Simulation summary

formula & symmetry & method & remark & mean altermagnetic splitting in HSE06 [eV] \\
\hline
LiV8O12 & Cc & a study of an altermagnet's splitting in HSE06 (with r2SCAN+U's k-mesh correction) & from a coarse k-mesh & 0.050 \\
inverse trirutile Cr2WO6 & P4_2/mnm & a test of r2SCAN+U's magnetic order (no splitting calculated) & - & 0.000 \\
CoMnF6 & C2/c & DFT-HSE06 & - & 0.052 \\
Li2V3O5 & P4_1 & a study of an altermagnet's splitting in HSE06 (with r2SCAN+U's k-mesh correction) & from a coarse k-mesh & 0.032 \\